First-principles data

formula & space group & case & theory & remark & isotropic ¹³C hyperfine coupling a [MHz] & axial ¹³C hyperfine coupling b (A∥ = a + 2b) [MHz] & net spin on the atom (in its Voronoi cell) [electrons] \\
\hline
4H-silicon carbide & P6$_{3}$mc & $\mathrm{Ti_{Si}}$-$\mathrm{F_{i}}$ complex, 4H polytype, charge 0, spin 1/2, on the quasi-cubic site of Si, about Cs symmetry, nucleus: C with 4 Si at 1.88 to 1.90 Å, 5.05 Å from the atom with the most spin & PBEsol on HSE06 geometries & this charge is never the stable one & 18.3 & 1.14 & 0.013 \\